Computed values

[r²SCAN] Ga₂CaS₃Se [No. 1]: mh* (harmonic average over directions) = 1.065 mₑ
[GGA-PBEsol] HgCdZnAsI₃ [No. 6]: mh* (harmonic average over directions) = 0.273 mₑ, Hill shear modulus = 7.63 GPa, Young's modulus (Voigt–Reuss–Hill average) = 19.99 GPa, maximum phonon frequency at Γ (simulation cell) = 251.3 cm⁻¹, ΔE_mix vs. Pm Cd₂HgAsI₃ and Pm Zn₂HgAsI₃ = -1.546 meV per atom, VRH Poisson's ratio = 0.310
[GGA-PBEsol] ZrRb₂Br₅I [No. 107]: mh* (harmonic average over directions) = 0.832 mₑ
[GGA-PBEsol] Zr5SiN8 [R-3m] (remark: doubtful): mh* (harmonic average over directions) = 0.597 mₑ
[r²SCAN] CsYTe2 [P63/mmc]: mh* (harmonic average over directions) = 0.466 mₑ
[r²SCAN] Zn₃Be₂S₅ [No. 160]: mh* (harmonic average over directions) = 0.565 mₑ
[GGA-PBEsol] GaAl₃Ca₄As₄O₄ [No. 1]: mh* (harmonic average over directions) = 0.657 mₑ, Hill shear modulus = 17.39 GPa, Young's modulus (Voigt–Reuss–Hill average) = 47.97 GPa, VRH Poisson's ratio = 0.379, longitudinal sound speed in the polycrystalline material = 4.939 km s⁻¹
[GGA-PBEsol] GePbS₄ [No. 82] (remark: doubtful): mh* (harmonic average over directions) = 0.494 mₑ
[r²SCAN+rVV10] Bi₂Ag₂RbK₃ [No. 6]: mh* (harmonic average over directions) = 1.513 mₑ
[vdW-DF2] Mo₂CaBaO₈ [No. 82] (remark: doubtful): mh* (harmonic average over directions) = 2.817 mₑ
[GGA-PBEsol] Al3P2As [I-4m2]: mh* (harmonic average over directions) = 0.303 mₑ, Hill shear modulus = 43.77 GPa, Young's modulus (Voigt–Reuss–Hill average) = 111.4 GPa, elastic constant C11 = 149.1 GPa, elastic constant C12 = 34.86 GPa
[GGA-PBEsol] HfBi₂CdO₆ [No. 146] (remark: doubtful): mh* (harmonic average over directions) = 2.234 mₑ